Computed values

Within MS-PBEl, a (110) slab of Ba1 Zn1 (about 11 Å thick, with zirconium in place of the outermost barium) is found to have an electronic DOS in a window of about ±0.2 eV centered on the Fermi energy of 1.082 states/eV per atom.

Within r²SCAN, a (101) slab of Cu5 Ta1 (thickness ≈ 10 Å, indexed as {301} in the underlying tetragonal cell) is found to have an electronic DOS in a window of about ±0.2 eV centered on the Fermi energy of 0.432 states/eV per atom.

Al2 In1 Ni3(110) [No. 123] (thickness t = 6.2 Å) was studied in r²SCAN+rVV10 (remark: doubtful), where its electronic DOS in a window of about ±0.2 eV centered on the Fermi energy equals 0.548 states/eV per atom.

Within r²SCAN, N1 Rh1 Ti2(112̄0) [No. 166] (thickness t = 5.8 Å) is found to have an electronic DOS in a window of about ±0.2 eV centered on the Fermi energy of 0.814 states/eV per atom.

Within r²SCAN, Co2 Ni1(110) [No. 139] (thickness t = 8.6 Å) is found to have an electronic DOS in a window of about ±0.2 eV centered on the Fermi energy of 0.830 states/eV per atom, a spin polarisation of the electronic states near the Fermi level of -69.35 % and a largest on-site spin moment of 2.029 μB.

Ag1 Ba1 Mg1 [No. 129] was studied in vdW-DF-cx, where its electronic DOS in a window of about ±0.2 eV centered on the Fermi energy equals 0.898 states/eV per atom.

Ga4 Mn5 Zn1(110) [No. 123] (thickness t = 7.6 Å) was studied in HSE, where its electronic DOS in a window of about ±0.2 eV centered on the Fermi energy equals 0.340 states/eV per atom, its spin polarisation of the electronic states near the Fermi level equals -9.88 % and its largest on-site spin moment equals 4.315 μB.

Al3 Co1 Ni2 Ru2(112̄0) [No. 160] (thickness t = 4.1 Å) was studied in BLYP, where its electronic DOS in a window of about ±0.2 eV centered on the Fermi energy equals 0.946 states/eV per atom, its spin polarisation of the electronic states near the Fermi level equals -23.75 % and its largest on-site spin moment equals 1.736 μB.

Within r²SCAN, a (101) slab of La3 N6 Ta2 (about 12 Å thick, with vanadium in place of the outermost tantalum) is found to have an electronic DOS in a window of about ±0.2 eV centered on the Fermi energy of 0.210 states/eV per atom.

Within r²SCAN+D3(BJ)-ATM, C2 In2 V1 Zr3(112̄0) [No. 156] (thickness t = 8.1 Å) is found to have an electronic DOS in a window of about ±0.2 eV centered on the Fermi energy of 0.612 states/eV per atom.

Within optB88-vdW, C1 Mo2 [No. 58] is found to have an electronic DOS in a window of about ±0.2 eV centered on the Fermi energy of 0.572 states/eV per atom.

Within GGA-PBEsol, Au1 Ta2 [No. 69] is found to have an electronic DOS in a window of about ±0.2 eV centered on the Fermi energy of 0.612 states/eV per atom and an average band velocity magnitude at EF of 5.136 10⁵ m/s.

The (11-20) surface of PtAg2Cu3 [R3m] (5.4 Å film) was studied in HSE (remark: doubtful), where its electronic DOS in a window of about ±0.2 eV centered on the Fermi energy equals 0.239 states/eV per atom.

The (10-10) surface of V3W3Ge2 [R32] (7.9 Å film) was studied in GGA-PBEsol, where its electronic DOS in a window of about ±0.2 eV centered on the Fermi energy equals 0.838 states/eV per atom.

Pd1 Sc6 Si2(101̄0) [No. 189] (thickness t = 6.3 Å) was studied in r²SCAN+SOC, where its electronic DOS in a window of about ±0.2 eV centered on the Fermi energy equals 1.001 states/eV per atom.

Au4 Hf1 Sc1(010) [No. 12] (thickness t = 8.8 Å) was studied in r²SCAN+SOC, where its electronic DOS in a window of about ±0.2 eV centered on the Fermi energy equals 0.453 states/eV per atom.

Ge2 Zn2 Zr1(001) [No. 63] (thickness t = 3.8 Å) was studied in r²SCAN (remark: doubtful), where its electronic DOS in a window of about ±0.2 eV centered on the Fermi energy equals 0.439 states/eV per atom.

Rh1 Ti2(001) [No. 139] (thickness t = 14.5 Å) was studied in r²SCAN+D3(BJ)-ATM, where its electronic DOS in a window of about ±0.2 eV centered on the Fermi energy equals 1.097 states/eV per atom.

Within BEEF-vdW, Pd2 Ti1(001) [No. 139] (thickness t = 4.3 Å) is found to have an electronic DOS in a window of about ±0.2 eV centered on the Fermi energy of 1.023 states/eV per atom.

Within r²SCAN, N1 Rh1 Zr3(110) [No. 63] (thickness t = 6.2 Å) is found to have an electronic DOS in a window of about ±0.2 eV centered on the Fermi energy of 0.459 states/eV per atom.

Within WC, Pt1 Si2(110) [No. 58] (thickness t = 12.3 Å) is found to have an electronic DOS in a window of about ±0.2 eV centered on the Fermi energy of 0.293 states/eV per atom.

Ca1 Ge2 Pt4(001) [No. 136] (thickness t = 9.8 Å) was studied in r²SCAN (remark: doubtful), where its electronic DOS in a window of about ±0.2 eV centered on the Fermi energy equals 0.398 states/eV per atom.

Within GGA-PBEsol, B27 TiSi(110) (thickness t = 6.3 Å) is found to have an electronic DOS in a window of about ±0.2 eV centered on the Fermi energy of 0.788 states/eV per atom.

Within GGA-PBEsol, Al2 Cu1 Pd6(001) [No. 69] (thickness t = 18.2 Å) is found to have an electronic DOS in a window of about ±0.2 eV centered on the Fermi energy of 0.310 states/eV per atom.